Computed values

Crystal & Symmetry & Case & Theory & Remark & Calculated energy band gap [eV] & measured \\
\hline
Mn2 Pb3 Se3 Te2 & R-3m & - & DFT (r2SCAN) & - & 0.33 & - \\
2H-NbS2 & P63/mmc & started as trigonal prismatic (2H) & r2SCAN+D3(BJ) & - & 0.00 & band gap = 0 eV (2H, a metal, no gap) \\
Cd1 Mg2 Ti1 & P4/mmm & - & BEEF-vdW & - & 0.00 & - \\
Ag1 Co8 Ni1 Pt2 & P2/m & [010] axis strained uniaxially by -1% & hybrid DFT (HSE06) & - & 0.00 & - \\
Cl4 H2 Si2 & P2$_{1}$/c & - & GW (G0W0@r2SCAN) & - & 7.40 & - \\
Pb2 Se1 Sn2 Te3 & C2/m & - & DFT (r2SCAN) & - & 0.44 & - \\
Al1 Ga6 Mg1 & P4/mmm & at 5 GPa & hybrid DFT (HSE06) & - & 0.00 & - \\
C$_{16}$H$_{11}$BrO & P2$_{1}$/c & - & DD-r2SCANH & - & 3.80 & - \\
B5 Ga3 N7 P1 & P3m1 & - & hybrid DFT (HSE06) & - & 1.31 & - \\
Br1 Ga1 O1 & Pmmn & - & HSE06+D3(BJ) & - & 3.91 & - \\
wurtzite-kesterite Ag$_{2}$ZnSiS$_{4}$ & - & +1.5% strain along the [001] axis, no transverse cell relaxation & DFT (r2SCAN) & - & 2.19 & unstrained Ag2ZnSiS4 (Pc): optical gap = 3.28 eV \\
Al1 Cu1 Si1 Te4 & I-4 & under biaxial strain of -3% in the (001) plane & M06-HF & - & 6.05 & - \\
Ge3 S1 Se5 & P31m & - & HSEsol & - & 0.43 & - \\
CdLaAu$_2$Zn$_2$ & C2/m & on the lattice of MgLaAu2Zn2 & DFT (PBEsol) & - & 0.00 & - \\
P & R-3m & at 6 GPa & rVV10 & - & 0.58 & P (black phosphorus) at ambient pressure: band gap = 0.3 eV (layered) \\
Ge6 Mo7 Zr4 & Im-3m & - & DFT (PBEsol) & - & 0.00 & - \\
C$_{14}$H$_{30}$Cl$_{2}$N$_{4}$O$_{8}$ & P1 & at 3 GPa & M05-2X & - & 8.93 & - \\
C8 Cr3 Hf2 Ta3 & P2/m & [001] axis strained uniaxially by +3% & DFT (r2SCAN) & doubtful & 0.00 & - \\
Cd1 Hg3 S1 Te3 & Pmm2 & using the ZnHg$_{3}$STe$_{3}$ cell parameters & hybrid DFT (HSE06) & - & 0.35 & - \\
Ga2SnTe & I-42d & +3% uniaxial strain along [100] & hybrid DFT (HSE06) & - & 0.46 & - \\
wurtzite CdS & P63mc & +2% biaxial strain in the (10-10) plane, other dimensions held & HSE06@PBE & - & 1.97 & unstrained CdS (P63mc): band gap = 2.4 eV (295 K) \\
As1 Fe4 La2 N2 P1 & Amm2 & FM state & DFT (r2SCAN) & - & 0.00 & - \\
HfSiTe & P4/nmm & on the lattice of HfSiSe & hybrid DFT (HSE06) & - & 0.00 & - \\
Nb4 Ti1 & I4/m & at 3 GPa & DFT (PBEsol) & - & 0.00 & - \\
In2Al3As3P2 & Imm2 & - & TPSSh & - & 1.83 & - \\
Al2 In6 O1 & Fm-3m & using the Y$_{6}$Al$_{2}$O cell parameters & DFT (r2SCAN) & - & 0.00 & - \\
Ba4BiO6 & R-3c & -1.2% biaxial strain in the (10-10) plane & optPBE-vdW & - & 0.00 & - \\
Cr4 Se8 Sr1 & R-3m & alternating spin-up and spin-down (10-10) planes & hybrid DFT (HSE06) & - & 0.00 & - \\
Cl1 F1 Na1 & I4/mmm & +1.6% biaxial (110) strain at constant perpendicular cell length & PBEsol+D3(BJ) & - & 1.83 & - \\
Gd6UO12 & R-3 & - & hybrid DFT (HSE06) & - & 3.41 & - \\
Cd1 F6 Mn1 Pb1 & P312 & - & TPSSh & - & 3.01 & - \\
Mg2Sc2Li & I4/mmm & on the lattice of Mg2Sc2Cu & DFT (PBEsol) & - & 0.00 & - \\